Calculated properties

Crystal  Space group  Theory  Compression modulus [GPa]
Cu2HgSnSeS3  Cm  r²SCAN  68